Relaxed structures from a DFT study of gaseous Ru(acac)2(cod); name: bis(acetylacetonato)(1,5-cyclooctadiene)ruthenium

They can include metastable forms and fragments. An ion may have rearranged or come apart. Learned potentials proposed many of the starting structures.

The neutral form of Ru(acac)2(cod) (18 C, 26 H, 4 O and 1 Ru atoms, singlet), relaxed in ωB97X-D3(BJ):
49
pbc="F F F"
Ru -0.257 -0.095 -0.182
C 2.008 3.515 0.693
C 1.617 2.228 0.002
O 0.534 1.716 0.408
C 2.451 1.707 -1.005
C 2.2 0.542 -1.751
C 3.204 0.117 -2.8
O 1.197 -0.228 -1.659
H 2.958 3.923 0.321
H 2.086 3.328 1.775
H 1.209 4.258 0.546
H 3.364 2.256 -1.233
H 2.689 -0.002 -3.766
H 4.029 0.833 -2.911
H 3.61 -0.867 -2.521
C 2.645 -1.753 2.603
C 1.373 -1.095 2.116
O 1.256 -1.033 0.859
C 0.444 -0.614 3.058
C -0.787 -0.008 2.754
C -1.672 0.457 3.889
O -1.277 0.201 1.603
H 2.715 -1.781 3.699
H 2.692 -2.779 2.208
H 3.507 -1.205 2.193
H 0.695 -0.726 4.112
H -2.669 0.004 3.78
H -1.261 0.207 4.876
H -1.798 1.548 3.813
C -3.298 -0.201 -0.693
C -2.94 -1.503 0.05
C -1.478 -1.881 -0.082
C -0.775 -1.888 -1.282
C -1.399 -1.576 -2.637
C -1.282 -0.093 -3.043
C -1.256 0.849 -1.856
C -2.142 0.787 -0.786
H -4.137 0.288 -0.176
H -3.661 -0.424 -1.708
H -3.158 -1.379 1.119
H -3.574 -2.335 -0.306
H -1.065 -2.463 0.749
H 0.164 -2.447 -1.308
H -2.453 -1.891 -2.628
H -0.907 -2.196 -3.401
H -2.108 0.185 -3.722
H -0.351 0.053 -3.607
H -0.72 1.792 -2.015
H -2.219 1.672 -0.149

The cation of Ru(acac)2(cod) (18 C, 26 H, 4 O and 1 Ru atoms, charge +1, doublet), relaxed in ωB97X-D3(BJ):
49
pbc="F F F"
Ru 0.236 0.07 -0.187
C -0.644 3.541 2.166
C -0.888 2.318 1.326
O 0.132 1.902 0.685
C -2.177 1.751 1.264
C -2.547 0.729 0.391
C -3.984 0.321 0.239
O -1.729 0.073 -0.359
H -1.556 3.897 2.661
H -0.236 4.342 1.531
H 0.117 3.304 2.926
H -2.963 2.225 1.85
H -4.293 0.472 -0.807
H -4.65 0.889 0.901
H -4.075 -0.755 0.455
C -0.875 -3.992 -0.965
C -0.557 -2.753 -0.175
O 0.054 -1.847 -0.831
C -0.902 -2.679 1.189
C -0.509 -1.652 2.047
C -0.737 -1.749 3.528
O 0.085 -0.571 1.672
H -1.577 -3.726 -1.771
H -1.317 -4.782 -0.346
H 0.044 -4.367 -1.44
H -1.404 -3.54 1.628
H -1.323 -0.877 3.856
H -1.258 -2.672 3.809
H 0.234 -1.704 4.046
C 1.997 2.181 -1.805
C 2.698 1.968 -0.45
C 2.431 0.62 0.18
C 2.416 -0.574 -0.501
C 2.748 -0.753 -1.973
C 1.533 -0.694 -2.919
C 0.438 0.243 -2.464
C 0.647 1.496 -1.938
H 2.637 1.848 -2.633
H 1.846 3.26 -1.957
H 2.376 2.74 0.258
H 3.789 2.087 -0.568
H 2.463 0.584 1.273
H 2.4 -1.486 0.106
H 3.241 -1.728 -2.094
H 3.498 0 -2.253
H 1.097 -1.694 -3.024
H 1.857 -0.386 -3.929
H -0.579 -0.018 -2.771
H -0.234 2.137 -1.83

The anion of Ru(acac)2(cod) (18 C, 26 H, 4 O and 1 Ru atoms, charge -1, doublet), relaxed in ωB97X-D3(BJ):
49
pbc="F F F"
Ru 0.727 -0.122 -0.237
C -2.182 -3.56 0.857
C -1.656 -2.339 0.106
O -0.431 -2.311 -0.119
C -2.605 -1.341 -0.265
C -2.296 -0.142 -0.933
C -3.44 0.769 -1.351
O -1.145 0.287 -1.23
H -3.28 -3.629 0.859
H -1.826 -3.496 1.899
H -1.752 -4.472 0.415
H -3.657 -1.536 -0.046
H -3.335 1.01 -2.42
H -4.43 0.326 -1.168
H -3.351 1.708 -0.783
C -1.096 4.114 0.21
C -0.629 2.724 0.637
O 0.428 2.312 0.121
C -1.438 2.023 1.578
C -1.176 0.728 2.06
C -2.081 0.161 3.143
O -0.256 -0.051 1.684
H -0.243 4.81 0.241
H -1.918 4.505 0.829
H -1.436 4.051 -0.837
H -2.309 2.543 1.984
H -1.46 -0.204 3.976
H -2.619 -0.702 2.72
H -2.81 0.894 3.521
C 2.827 -2.249 -0.244
C 2.748 -1.841 -1.727
C 1.569 -0.903 -1.978
C 1.688 0.515 -1.953
C 2.969 1.271 -1.639
C 3.636 0.763 -0.348
C 2.6 0.2 0.623
C 2.254 -1.18 0.671
H 2.215 -3.153 -0.096
H 3.866 -2.513 0.042
H 2.643 -2.743 -2.354
H 3.687 -1.359 -2.051
H 0.76 -1.32 -2.59
H 0.964 1.083 -2.551
H 3.678 1.24 -2.493
H 2.687 2.326 -1.497
H 4.395 -0.006 -0.574
H 4.184 1.59 0.136
H 2.457 0.778 1.545
H 1.873 -1.561 1.628
